Computed values

When zinc aluminum selenide (No. 227) is calculated with DFT-r2SCAN, the incompressibility is 76 GPa. When ZnAl2Se4 (defect chalcopyrite, I-4) is measured, the bulk modulus is 43.7 GPa (second-order Birch-Murnaghan fit, high-pressure X-ray diffraction).

We ran DFT-r2SCAN on W$_2$B$_2$C (No. 194) and found that its incompressibility is 357 GPa.

We ran r2SCAN+rVV10 on SmSe2S (Cmcm) and found that its mass density is 6.21 g/cm³, its signed distance to the hull of all other phases (positive above) is -12 meV/atom and its density of states at the Fermi level is 0.16 per eV per atom.

When ZnTa$_3$S$_6$ (No. 182) is calculated with DFT-r2SCAN, the shear modulus is 48 GPa and the Young modulus is 122 GPa.

We ran DFT-r2SCAN on InVO4 (Cmcm) and found that its self-trapping energy of the electron polaron is 0.49 eV and its self-trapped electron level depth is 1.40 eV.

We ran DFT-HSE06 on Cs$_8$Pb$_7$SnO$_{12}$ (No. 11) and found that its calculated energy gap including spin-orbit interaction is 3.09 eV, its mass density is 5.74 g/cm³ and its signed distance to the hull of all other phases (positive above) is 9 meV/atom.

When the (101) RuOs$_2$Te$_6$ surface (No. 61) is calculated with r2SCAN+rVV10, the work function φ is 4.79 eV.

When CaCdW$_2$O$_8$ (No. 82) is calculated with DFT-r2SCAN, the calculated band gap is 3.64 eV.

We ran DFT-r2SCAN on LaTa$_3$O$_9$ (No. 62) and found that its mass density is 8.65 g/cm³, its signed distance to the hull of all other phases (positive above) is -3 meV/atom and its cohesive energy is 7.42 eV per atom.

When Nb$_4$Si$_2$S$_8$Cl$_3$F$_3$ (No. 160) is calculated with vdW-DF3-opt2, the mass density is 3.32 g/cm³, the signed distance to the hull of all other phases (positive above) is 50 meV/atom and the density of states at the Fermi level is 0.31 per eV per atom.

We ran DFT-HSE06 on chalcopyrite zinc silicon arsenide and found that its calculated smallest valence-to-conduction band separation at the same k-point is 1.77 eV. Experiment gives it a smallest direct gap of 2.12 eV (chalcopyrite, 300 K, A transition, pseudodirect material).

When RbTaSe$_2$ (No. 194) is calculated with DD-r2SCANH with spin-orbit coupling, the calculated band gap is 1.19 eV.